[PBEsol] Ca4Se3Te [Pm-3m]: mass per unit volume = 4.044 g/cc, average nearest-neighbor distance = 2.998 Å, lattice parameter a = 5.995 Å, average distance between Te and its 6 nearest neighbours = 2.998 Å, average distance between Se and its 6 nearest neighbours = 2.998 Å
[r2SCAN] GeSi9Sn2 [Fmm2]: mass per unit volume = 3.284 g/cc, average nearest-neighbor distance = 2.400 Å, lattice parameter a = 9.584 Å, b = 11.95 Å, unit cell dimension c = 9.944 Å, average distance between Sn and its 4 nearest neighbours = 2.582 Å